ordered Cs0.5Rb0.5CaAs (space group P4mm, no. 99) by MS0 -> electron effective mass 0.26 electron masses
ordered SrZr0.5Ti0.5N2 (space group P4mm, no. 99) by DFT (LDA) (remark: doubtful) -> electron effective mass 0.27 electron masses
ordered AgBSe0.5Te1.5 (space group C2, no. 5) by DFT-HSE06 -> electron effective mass 0.28 electron masses
MgCd3Zn2Se6 (space group P3m1) by r2SCAN+rVV10 -> electron effective mass 0.13 electron masses
ordered Rb0.5Na0.5Ag2AuS2 (space group C2/m, no. 12) by AM05 -> electron effective mass 0.38 electron masses
Sn3S2Se4 (space group Cm, no. 8) by PBEsol+D3(BJ) (remark: doubtful) -> electron effective mass 0.34 electron masses
Ba2LuAsO6 (space group Fm-3m, no. 225) by r2SCAN-L -> electron effective mass 0.39 electron masses
mercury lead chloride (HgPb2Cl4) (space group C2/m, no. 12) by rev-vdW-DF2 -> electron effective mass 0.31 electron masses
Al8NP7 (space group P-4m2, no. 115) by DFT-PBEsol -> electron effective mass 0.27 electron masses
ordered MgGeP1.5Sb0.5 (space group C2, no. 5) by HISS+SOC -> electron effective mass 0.28 electron masses
lithium copper titanium sulfide (Li2Cu2TiS4) (space group I-42m, no. 121) by DFT-PBEsol -> electron effective mass 1.70 electron masses
lithium thallium aluminum chloride (LiTl2AlCl6) (space group Fm-3m, no. 225) by DFT-PBEsol -> electron effective mass 0.39 electron masses
ScAl3Si2O10 (space group Pnn2, no. 34) by DFT-PBEsol -> electron effective mass 0.54 electron masses
lutetium gold oxide (Lu3AuO6) (space group P-1, no. 2) by HSE12 -> electron effective mass 1.73 electron masses
Ga4PAs2Sb (space group P-4m2) by WC (remark: doubtful: the gap is so narrow that the bands may be inverted) -> electron effective mass 0.02 electron masses
ordered CoPSe0.25S0.75 (space group R3, no. 146) by DFT-HSE06 -> electron effective mass 1.90 electron masses
In2Ga3P3S3 (space group Pmm2, no. 25) by DFT-PBEsol -> electron effective mass 0.15 electron masses
cesium tin gallium chloride (CsSnGaCl6) (space group P312, no. 149) by DFT-PBEsol -> electron effective mass 1.37 electron masses
tin mercury selenide (SnHgSe2) (space group P63mc, no. 186) by r2SCAN+rVV10 (remark: doubtful) -> electron effective mass 0.53 electron masses
ordered CsAuTe2.5Se0.5 (space group C2, no. 5) by DFT-PBEsol -> electron effective mass 0.16 electron masses
TiSi4C5 (space group I-4, no. 82) by BLYP -> electron effective mass 1.15 electron masses
cesium thallium fluoride (Cs4TlF5) (space group I4, no. 79) by DFT-PBEsol (remark: doubtful: two programs disagree under PBEsol) -> electron effective mass 1.68 electron masses
RbK2Cu3AsP (space group R3m) by DFT (LDA) -> electron effective mass 0.31 electron masses
MgGaAlSe3Te (space group P1, no. 1) by DFT-r2SCAN -> electron effective mass 0.24 electron masses
ordered Hg0.4Zn0.6S0.8Se0.2 (space group I-4m2, no. 119) by DFT-r2SCAN -> electron effective mass 0.11 electron masses
ordered ZrGe0.5Sn0.5O4 (space group I-4, no. 82) by r2SCAN+rVV10 (remark: doubtful) -> electron effective mass 0.67 electron masses
indium aluminum phosphide (InAl5P6) (space group P3m1, no. 156) by MGGAC -> electron effective mass 0.37 electron masses
MgZn2S2Se (space group P3m1) by DFT-HSE06 -> electron effective mass 0.19 electron masses
Cs4Rb2OTe2 (space group C2/m) by DFT-r2SCAN -> electron effective mass 0.34 electron masses
CsRbCaClI3 (space group Imm2) by DFT-PBEsol -> electron effective mass 0.33 electron masses
barium strontium lead selenide (BaSr2Pb3Se6) (space group C2/m, no. 12) by DFT-r2SCAN -> electron effective mass 0.25 electron masses
potassium sodium scandium selenide (KNa2Sc3Se6) (space group Cm, no. 8) by r2SCAN+D3(BJ) (remark: doubtful) -> electron effective mass 0.86 electron masses